[PBEsol] tetragonal BaPbO₃ in I4/mcm, (100) face, 9.0 Å thick film: average distance from each atom to its closest neighbor = 2.217 angstrom, distance between the top and bottom atomic planes of the slab = 8.182 angstrom, closest atom–atom distance = 2.027 angstrom
[PBE+D3(BJ)] In₃GaSe₄ in Cm, atomically thin sheet, 2 layers thick: average distance from each atom to its closest neighbor = 2.588 angstrom, vertical distance between the top and bottom atoms = 13.62 angstrom, average spacing between adjacent layers = 8.256 angstrom
[PBE] TaTiAl₈ in P2/m, (110) face, 5.1 Å thick film: average distance from each atom to its closest neighbor = 2.611 angstrom, distance between the top and bottom atomic planes of the slab = 3.934 angstrom, closest atom–atom distance = 2.574 angstrom
[PBEsol] CoPdSi2 in P21, (001) surface, 4.6 Å film: average distance from each atom to its closest neighbor = 2.327 angstrom, distance between the top and bottom atomic planes of the slab = 2.950 angstrom, closest atom–atom distance = 2.289 angstrom
[PBEsol] TiGeSi in C2/c, (010) face, 4.2 Å thick film: average distance from each atom to its closest neighbor = 2.527 angstrom, distance between the top and bottom atomic planes of the slab = 3.318 angstrom, closest atom–atom distance = 2.474 angstrom
[PBE] TiVO₄ in Pmn2₁, (100) face, 5.8 Å thick film: average distance from each atom to its closest neighbor = 1.773 angstrom, distance between the top and bottom atomic planes of the slab = 4.693 angstrom, closest atom–atom distance = 1.737 angstrom
[r2SCAN] antifluorite Na2S in Fm-3m, (111) surface, 3.8 Å film: average distance from each atom to its closest neighbor = 2.804 angstrom, distance between the top and bottom atomic planes of the slab = 1.769 angstrom, closest atom–atom distance = 2.804 angstrom
[r2SCAN] LaBC in I4mm, (100) face, 6.0 Å thick film: average distance from each atom to its closest neighbor = 1.774 angstrom, distance between the top and bottom atomic planes of the slab = 4.319 angstrom, closest atom–atom distance = 1.389 angstrom
[r2SCAN] SnGeSSe in R3m, (112̄0) face, 8.0 Å thick film: average distance from each atom to its closest neighbor = 2.550 angstrom, distance between the top and bottom atomic planes of the slab = 6.331 angstrom, closest atom–atom distance = 2.505 angstrom
[PBE] Mo₃TlTe₃ in P6₃/m, (0001) face, 6.9 Å thick film: average distance from each atom to its closest neighbor = 2.799 angstrom, distance between the top and bottom atomic planes of the slab = 4.824 angstrom, closest atom–atom distance = 2.458 angstrom
[PBEsol] zinc-blende BP, (110) face, 4.8 Å thick film: average distance from each atom to its closest neighbor = 1.922 angstrom, distance between the top and bottom atomic planes of the slab = 3.530 angstrom, closest atom–atom distance = 1.914 angstrom
[PBEsol] NaZnP in P4/nmm, (100) face, 8.0 Å thick film: average distance from each atom to its closest neighbor = 2.560 angstrom, distance between the top and bottom atomic planes of the slab = 6.006 angstrom, closest atom–atom distance = 2.308 angstrom
[PBE+D3(BJ)] LaCI in C2/m, atomically thin sheet, 2 layers thick: average distance from each atom to its closest neighbor = 2.359 angstrom, vertical distance between the top and bottom atoms = 18.07 angstrom, average spacing between adjacent layers = 10.70 angstrom
[PBEsol] PtCu₅ in P3̄m1, (101̄0) face, 4.5 Å thick film: average distance from each atom to its closest neighbor = 2.441 angstrom, distance between the top and bottom atomic planes of the slab = 3.382 angstrom, closest atom–atom distance = 2.391 angstrom
[PBEsol] SnBi, (001)-oriented slab, approximately 10 Å thick, with Al on the outermost Sn sites: average distance from each atom to its closest neighbor = 2.917 angstrom, vertical distance between the top and bottom atoms = 6.992 angstrom, substituent–host NN distance in the slab = 2.876 angstrom
[PBEsol] AlAsN₂O in Cc, (010) face, 11.6 Å thick film: average distance from each atom to its closest neighbor = 1.731 angstrom, distance between the top and bottom atomic planes of the slab = 10.20 angstrom, closest atom–atom distance = 1.662 angstrom
[PBEsol] InGaPSb in R3m, (11-20) surface, 6.4 Å film: average distance from each atom to its closest neighbor = 2.463 angstrom, distance between the top and bottom atomic planes of the slab = 4.885 angstrom, closest atom–atom distance = 2.308 angstrom
[LDA] Cs2TeCl6 in Fm-3m, (111) surface, 5.8 Å film: average distance from each atom to its closest neighbor = 2.742 angstrom, distance between the top and bottom atomic planes of the slab = 2.888 angstrom, closest atom–atom distance = 2.542 angstrom
[PBE] Cd₂Zn₃S₃Te₂ in R3m, (112̄0) face, 6.3 Å thick film: average distance from each atom to its closest neighbor = 2.453 angstrom, distance between the top and bottom atomic planes of the slab = 5.170 angstrom, closest atom–atom distance = 2.283 angstrom
[PBE] In₃Al₂P₅ in R3m, (112̄0) face, 6.1 Å thick film: average distance from each atom to its closest neighbor = 2.435 angstrom, distance between the top and bottom atomic planes of the slab = 4.721 angstrom, closest atom–atom distance = 2.335 angstrom
[PBEsol] Ni₃Cu₂ in I4/mmm, (110) face, 7.0 Å thick film: average distance from each atom to its closest neighbor = 2.409 angstrom, distance between the top and bottom atomic planes of the slab = 5.258 angstrom, closest atom–atom distance = 2.369 angstrom
[PBEsol] MgCuO₂ in Pmn2₁, (100) face, 6.6 Å thick film: average distance from each atom to its closest neighbor = 1.837 angstrom, distance between the top and bottom atomic planes of the slab = 6.064 angstrom, closest atom–atom distance = 1.792 angstrom
[r2SCAN] ThTl₃ in Pm3̄m, (111) face, 5.5 Å thick film: average distance from each atom to its closest neighbor = 3.117 angstrom, distance between the top and bottom atomic planes of the slab = 3.102 angstrom, closest atom–atom distance = 3.094 angstrom
[PBEsol] In₂Ga₃As₅ in C2, (100) face, 18.5 Å thick film: average distance from each atom to its closest neighbor = 2.514 angstrom, distance between the top and bottom atomic planes of the slab = 17.10 angstrom, closest atom–atom distance = 2.432 angstrom